| Crystal | Symmetry | Case | Functional | Remark | Result |
|---|---|---|---|---|---|
| In6O | R-3m | - | r²SCAN | - | cell parameter a 8.323 Å; lattice parameter c 21.41 Å |
| In5GaP4As2 | P-4m2 | - | r²SCAN | - | cell parameter a 4.165 Å; lattice parameter c 17.74 Å |
| Sc2IrCrO8 | Cmmm | - | r²SCAN | - | cell parameter a 6.464 Å; b-axis lattice constant 6.658 Å; lattice parameter c 6.170 Å |
| Ba4SbSe2Br | I4/mmm | - | GGA-PBEsol | - | cell parameter a 6.690 Å; lattice parameter c 13.43 Å |
| Mg4STe3 | Pmn21 | point defect Se_S, 1 in every 4 substituted | r²SCAN | - | cell parameter a 8.895 Å; b-axis lattice constant 7.700 Å; lattice parameter c 7.221 Å; mean distance between the dopant and its 4 nearest neighbours 2.580 Å; ΔV_atom/V_atom 0.908 % |
| VNi2Si3 | P-4m2 | point defect Mo_V, 1 in every 4 substituted | r²SCAN | - | cell parameter a 3.788 Å; lattice parameter c 5.577 Å; mean distance between the dopant and its 4 nearest neighbours 2.412 Å; ΔV_atom/V_atom 0.987 % |
| Ag2O3 | Fdd2 | point defect In_Ag, dopant: In, 12.5% | HSE | - | cell parameter a 10.51 Å; b-axis lattice constant 12.79 Å; lattice parameter c 3.798 Å; mean distance between the dopant and its 4 nearest neighbours 2.151 Å; ΔV_atom/V_atom 0.493 % |
| TiTaCo2Al4 | P4mm | point defect Zn_Al (next to 4 Co and 4 Ti), dopant: Zn, 12.5% | r²SCAN | - | cell parameter a 3.833 Å; lattice parameter c 7.798 Å; mean distance between the dopant and its 8 nearest neighbours 2.620 Å; ΔV_atom/V_atom -0.439 % |
| BaRh2P2 | I4/mmm | point defect Fe_Rh, 1 in every 10 substituted | r²SCAN | - | cell parameter a 3.923 Å; lattice parameter c 12.76 Å; mean distance between the dopant and its 4 nearest neighbours 2.218 Å; ΔV_atom/V_atom -1.014 % |
| In6TeS3Se2 | Cm | - | r²SCAN+D3(BJ) | - | cell parameter a 20.69 Å; b-axis lattice constant 4.003 Å; lattice parameter c 8.778 Å; calculated density 5.082 g/cc; mean nearest-neighbour distance 2.584 Å; conventional-cell β 105.7 ° |
| ZrPdAg | I4mm | - | r²SCAN | - | cell parameter a 3.508 Å; lattice parameter c 8.758 Å; calculated density 9.412 g/cc; mean nearest-neighbour distance 2.830 Å; shortest interatomic distance 2.825 Å |
| RuIr2Co | I-4m2 | point defect Mn_Ir (site 1 of 2), 1 in every 16 substituted | GGA-PBEsol | doubtful | cell parameter a 3.712 Å; lattice parameter c 7.468 Å; mean distance between the dopant and its 12 nearest neighbours 2.603 Å; ΔV_atom/V_atom -0.534 % |